{"formula": "Mo₂MgSi₂", "sg": "P4/mbm", "xc": "DFT-PBEsol", "remark": "doubtful", "electron-phonon resistivity at 300 K [μΩ·cm]": 49}
{"formula": "SnCdPb₂Te₄", "sg": "P4mm", "xc": "DFT (r2SCAN)", "formation enthalpy [eV atom⁻¹]": -0.4}
{"formula": "Ta₂GeSi₃", "sg": "P4mm", "xc": "DFT-PBEsol", "density of states within about 0.2 eV of the Fermi energy [states/eV per atom]": 0.271, "polycrystalline shear modulus in the Voigt-Reuss-Hill approximation [GPa]": 150.7, "VRH Young's modulus [GPa]": 355.4, "direction-averaged ωp [eV]": 5.546, "Drude ħω_p (ab-plane component) [eV]": 5.904, "free-carrier plasma energy in the c direction [eV]": 4.750}
{"formula": "SnZnCuLiS₂Se₂", "sg": "P1", "xc": "DFT (r2SCAN)", "atomic volume [Å3/atom]": 22}
{"formula": "La₂MgGeO₆", "sg": "R3̄", "case": "at p = 20 GPa", "xc": "PBE0", "atomic volume [Å3/atom]": 11}
{"formula": "InMoO4F", "sg": "C2/m", "case": "at 6 GPa", "xc": "PET-OMAD-S (machine-learned potential)", "atomic volume [Å3/atom]": 14}
{"formula": "Zn₄MgSeTe₄", "sg": "R3m", "case": "at p = 2 GPa", "xc": "hybrid DFT (HSE06)", "atomic volume [Å3/atom]": 28}
{"formula": "CdPb₅S₆", "sg": "P3̄m1", "xc": "MGGAC", "harmonic mean of the directional hole effective masses [m0]": 0.241}
{"formula": "Ga₆P₅As", "sg": "P4̄m2", "xc": "DFT (r2SCAN)", "formation enthalpy [eV atom⁻¹]": -0.5}
{"formula": "Zn₂CsRbP₂", "sg": "P3̄m1", "xc": "DFT-PBEsol", "formation enthalpy [eV atom⁻¹]": -0.4}
{"formula": "Si₂CN₄", "sg": "Aea2", "case": "(001) biaxial strain, ε = +1%", "xc": "GFN1-xTB (tight binding)", "theoretical band gap [eV]": 3.8}
{"formula": "Al₆AgBa", "sg": "P4/mmm", "xc": "PET-OMat-S (machine-learned potential)", "elastic stiffness constant C44 [GPa]": 25.94, "Poisson's ratio (Voigt–Reuss–Hill average)": 0.300, "polycrystalline longitudinal sound velocity [km/s]": 4.839, "vt (polycrystal) [km/s]": 2.588, "Debye temperature (elastic) [K]": 307.4}
{"formula": "Ga₂Hg₂Cu₂TeS₅", "sg": "P1", "xc": "DFT (r2SCAN)", "mass per unit volume [g/cm³]": 5.949, "mean distance to the closest neighbouring atom [Å]": 2.348, "lattice constant a [Å]": 6.860, "lattice parameter b [Å]": 6.898, "unit-cell edge length c [Å]": 6.944, "average of the 4 shortest interatomic distances from the Ga site [Å]": 2.366}
{"formula": "Rh₁₀RuFe", "sg": "C2/m", "xc": "AM05", "remark": "not the ground state", "density of states within about 0.4 eV of the Fermi energy [states/eV per atom]": 1.272, "near-EF spin polarization [%]": 9.13, "maximum atom-resolved spin moment [Bohr magnetons]": 2.873}
{"formula": "CuGeF₆", "sg": "P1̄", "xc": "SevenNet-0 (machine-learned potential)", "remark": "without LO-TO splitting", "highest phonon wavenumber at q = 0 (without LO–TO splitting) [cm^-1]": 589}
{"formula": "Al₃P₂As", "sg": "P3m1", "xc": "TASK", "harmonic mean of the directional hole effective masses [m0]": 0.359}